TaSnS4 (space group P2/m), neutral native Sn interstitial (Sn_i), periodic cell with 24 atoms
functional: DFT (r2SCAN)
density of states within about 0.4 eV of the Fermi level: 0.311 states/eV per atom

germanium selenide (GeSe), freestanding sheet
functional: MS2
ionization potential: 4.28 eV